First-principles data

Pt3NiAl4 [R3] by PET-OMat-S (machine-learned potential) → mean atomic volume 14.3 A^3/atom